Calculated properties

Calculations on the Ti<sub>i</sub> defect in 4H-carborundum (4H polytype, charge +1, spin 3/2, about C3v symmetry, nucleus: C with 4 Si at 1.79 to 1.89 Å, 4.0 Å from the atom with the most spin, mean of 3 alike) with r2SCAN on HSE06 geometries (remark: in a test radical the isotropic part was over 25% off the all-electron value) yield a ¹³C isotropic hyperfine parameter a<sub>iso</sub> of 4.26 MHz and a ¹³C anisotropic hyperfine parameter b (A∥ = a + 2b) of 0.56 MHz. Calculations on the F<sub>C</sub> defect in carbon in Fd-3m (charge +2, spin 1/2, about C3v symmetry, nucleus: C with 4 C at 1.53 to 1.55 Å, 2.53 Å from the atom with the most spin, mean of 3 alike, the lower in isotropic coupling's size of 2 such) with DD-PBE0 on HSE06 geometries yield a ¹³C isotropic hyperfine parameter a<sub>iso</sub> of 9.65 MHz, a ¹³C anisotropic hyperfine parameter b (A∥ = a + 2b) of 0.79 MHz and a Voronoi atomic spin population ρ of 0.005 electrons. Calculations on the C<sub>i</sub> defect in β-trisilicon tetranitride (charge 0, spin 1, about Cs symmetry, nucleus: C with 1 N at 1.40 Å and 3 Si at 1.86 Å, part of the defect, 1.4 Å from the atom with the most spin) with PBEsol on HSE06 geometries yield a ¹³C isotropic hyperfine parameter a<sub>iso</sub> of -16.1 MHz, a ¹³C anisotropic hyperfine parameter b (A∥ = a + 2b) of -1.02 MHz and a Voronoi atomic spin population ρ of 0.138 electrons. Calculations on O<sub>i</sub>–C<sub>Al</sub> in α-aluminium oxide (charge 0, spin 1/2, about C1 symmetry, nucleus: C with 3 O at 1.20 to 1.35 Å, part of the defect, 2.43 Å from the atom with the most spin) with r2SCAN on HSE06 geometries (remark: this charge is never the stable one; in a test radical the isotropic part was over 25% off the all-electron value) yield a ¹³C isotropic hyperfine parameter a<sub>iso</sub> of 4.45 MHz and a ¹³C anisotropic hyperfine parameter b (A∥ = a + 2b) of 8.19 MHz.